## LaPtThN3 in P-1
r2SCAN meta-GGA results
bulk modulus: 158 GPa

## hexagonal Al2BaO4 in P63/mcm, (0001) face
r2SCAN meta-GGA results
adsorption energy of H2O: -1.13 eV

## orthorhombic Au7Ir3Zr5 in Imm2, (001) face
r2SCAN meta-GGA results
surface energy: 1.61 J/m²

## orthorhombic GaGeV in Fdd2
r2SCAN meta-GGA results
bulk modulus: 108 GPa

## RbRh2HgSn5 in I4/mcm
r2SCAN meta-GGA results
volume: 26.0 Å³ per atom

## monoclinic O11Y2Zr4 in Cm
r2SCAN meta-GGA results
shear modulus: 97 GPa
Young's modulus: 251 GPa
experiment: (ZrO2)0.8(Y2O3)0.2 (alloy, cubic, Fm-3m): Young's modulus 187 GPa (single crystal, 293 K, static modulus, before annealing)

## ScHf6TaGe16 in C2
DFT (PBEsol) results
volume: 17.2 Å³ per atom

## orthorhombic AuO3V in Imma
r2SCAN meta-GGA results
net magnetic moment: 0.00 μB per atom

## Zn6In5GaAs6Te6 in P1
r²SCAN+rVV10 results
shear modulus: 27 GPa
Young's modulus: 69 GPa

## triclinic Cu8OsSe12Si3 in P1
r²SCANh results
calculated band gap: 0.73 eV

## K2CuVS4 in Fddd
r2SCAN meta-GGA results
formation energy: -1.19 eV per atom

## orthorhombic Ge4Pd9Rb3Si2 in Cmcm
r2SCAN meta-GGA results
density: 7.54 g/cm³
energy above competing phases: 47 meV/atom
cohesive energy: 4.01 eV/atom
states at Fermi level: 0.16 per eV per atom

## K2Sr2NiAs2S2 in Cmcm
r2SCAN meta-GGA results
density: 3.30 g/cm³
energy above competing phases: 124 meV/atom
cohesive energy: 3.66 eV/atom

## hexagonal O14Rb3Ta5 in P-62m
HSE06 hybrid DFT results
calculated least direct gap: 4.58 eV
calculated band gap with spin-orbit coupling: 3.75 eV

## cubic La2O7Pt2 in Fd-3m
HSE06 hybrid DFT results
calculated least direct gap: 2.93 eV
calculated band gap with spin-orbit coupling: 2.45 eV

## trigonal Cd2Zn in P-3m1, (01-11) face
r²SCAN+rVV10 results
work function: 4.09 eV

## monoclinic AsBiO3 in P21/c, (010) face
r2SCAN meta-GGA results
ionization potential: 5.78 eV

## trigonal Mg3N14Si4Ta5 in P3m1
r2SCAN meta-GGA results
volume: 10.6 Å³ per atom

## trigonal S38Ta7V12W in P3
r2SCAN meta-GGA results
density: 4.82 g/cm³
energy above competing phases: 44 meV/atom
cohesive energy: 5.11 eV/atom
states at Fermi level: 0.21 per eV per atom

## Ag3F2 in Im-3m
r²SCAN+rVV10 results
bulk modulus: 70 GPa

## AlSbO3 in R-3
rev-vdW-DF2 results
formation energy: -2.31 eV per atom

## trigonal Al4Pd4RuSn2 in P-3m1
r2SCAN meta-GGA results
formation energy: -0.63 eV per atom

## Li3GdI6 in C2/m, (110) surface
r2SCAN meta-GGA results
surface energy: 0.11 J/m²

## LaNi2Zn3 in P6/mmm, (21-31) surface, no spin
r2SCAN meta-GGA results
surface energy: 1.29 J/m²